Crystal & Symmetry & Case & Functional & Result \\
\hline
PbY$_4$Si$_3$O$_{13}$ & P6$_3$ & temperature: 300 & Boltzmann equation in PET-MAD, on a structure that the potential relaxed and DFT didn't & mean lattice thermal conductivity at 300 K by the Boltzmann equation in a learned potential 1.20 W/(m K); lattice thermal conductivity in its best direction at 300 K by the Boltzmann equation in a learned potential 1.51 W/(m K); lattice thermal conductivity in its worst direction at 300 K by the Boltzmann equation in a learned potential 1.04 W/(m K); ratio of the best direction's lattice thermal conductivity to the worst's at 300 K by the Boltzmann equation in a learned potential 1.46; mean lattice thermal conductivity with one isotope of each element at 300 K by the Boltzmann equation in a learned potential 1.20 W/(m K); mean width of the phonons, as a share of their frequency, at 300 K by the Boltzmann equation in a learned potential 4.30 % \\
Lu$_2$W$_2$O$_9$ & Cmce & - & r2SCANh, of the electrons alone, at long wavelengths & birefringence 0.089; refractive index 1.742 \\
CoAuO2 & P63/mmc & - & r2SCAN+U & bulk modulus 213 GPa \\
Ag$_2$CdSiTe$_3$S & Cm & (001)-oriented surface & r2SCAN+rVV10 & surface energy 0.4 J/m2 \\
PtIr$_2$TeSe$_5$ & Pnma & temperature: 300 & Boltzmann equation in r2SCAN & mean lattice thermal conductivity at 300 K by the Boltzmann equation in r2SCAN 14.58 W/(m K); lattice thermal conductivity in r2SCAN at 300 K in the worst direction 5.04 W/(m K); ratio of the lattice thermal conductivity in r2SCAN at 300 K in the best direction to that in the worst 6.1; mean width of the phonons, as a share of their frequency, in r2SCAN at 300 K 0.3 %; share of the lattice thermal conductivity that is tunnelling between modes at 300 K by the Boltzmann equation in r2SCAN 1.17 % \\
K$_6$NpB$_{48}$ & Pm-3m & - & DFT-r2SCAN & bulk modulus 143 GPa \\
CeC & Fm-3m & - & DFT-r2SCAN & formation energy -0.2 eV/atom \\
TiWO$_5$ & I4 & - & r2SCAN+U & shear modulus 61 GPa; Young's modulus 163 GPa \\